At the r2SCAN on HSE06 geometries level, aluminum-site zirconium complexed with interstitial hydrogen in wurtzite aluminium nitride (space group P6₃mc, hexagonal) (charge +1, spin 1/2, about Cs symmetry, nucleus: Al with 4 N at 1.88 to 1.90 Å, 4.06 Å from the atom with the most spin) (remark: this charge is never the stable one; the isotropic part lacks core polarization) shows a ²⁷Al Fermi contact coupling A_iso of 20.6 MHz and a ²⁷Al anisotropic hyperfine constant b (A∥ = a + 2b) of 2.17 MHz.